PBEsol+DMFT at 600 K predicts that Fe3Li2SbO8 [P6_3mc] has a magnetic ions' share of the states at the poorer edge of that gap of 39 %. r²SCAN gives Ru6Ta7B8 [P6/m] a density of 13.34 g/cm³, an energy above competing phases of -14 meV/atom, a cohesive energy of 7.52 eV/atom and a states at Fermi level of 0.43 per eV per atom. r²SCAN predicts that Bi6PrTe [Pm] (remark: 4f moments left out) has a net magnetic moment of 0.00 μB/atom. r²SCAN predicts that TcW2Ta [I-4] has a volume of 16.0 Å³/atom. r²SCAN gives Ni2ReW [Pmmn] a net magnetic moment of 0.00 μB/atom. HSE06 predicts that BiPbS2F [P4/nmm] has a calculated least direct gap of 1.47 eV. PBE predicts that Al2NiTm [Cmcm] has a formation energy of -0.65 eV/atom. r²SCAN predicts that Co3NbHf2 [P-3m1] has a density of 11.24 g/cm³, a cohesive energy of 5.85 eV/atom and a states at Fermi level of 0.566 per eV per atom. LDA gives MgLiSbO4 [C2/m] (compare: mixture) a calculated band gap in LDA of 2.48 eV. r²SCAN gives Ir3TeBr7 [P3m1] a calculated band gap of 1.47 eV. r²SCAN predicts that CsPdPb [P4/nmm] has a volume of 36.2 Å³/atom. PBE predicts that Cr2PrB6 [Immm] has a shear modulus of 180 GPa and a Young's modulus of 429 GPa. r²SCAN predicts that strontium aluminum fluoride [P2_1/m] has a formation energy of -4.01 eV/atom. r²SCAN gives CsTlPb [I-42m] a density of 7.00 g/cm³, a cohesive energy of 2.03 eV/atom and a states at Fermi level of 0.282 per eV per atom. r²SCAN predicts that Al2Au2Eu [P4/nmm] has a density of 9.69 g/cm³, a cohesive energy of 3.98 eV/atom and a states at Fermi level of 0.64 per eV per atom. r2SCAN+U+rVV10 predicts that Mn2LiKO4 [C2/m] has a largest atomic moment of 3.31 μB, a magnetisation of 0.00 T and a lead of parallel spins over the best other order of -50 meV per magnetic atom.